Within DFT-r2SCAN, rhombohedral Ba2Mg7 in R-3m, no. 166 is found to have an average Bader charge of Ba of 1.00 e and an average Bader charge of Mg of -0.29 e.

Within DFT-r2SCAN, rhombohedral FrTl(SO4)2 in R-3, no. 148 is found to have an energy above hull (E_hull) of 0.0 meV per atom, a ρ_calc of 5.13 g/cm³ and a spin-orbit-corrected formation energy per atom of -1.495 eV atom⁻¹.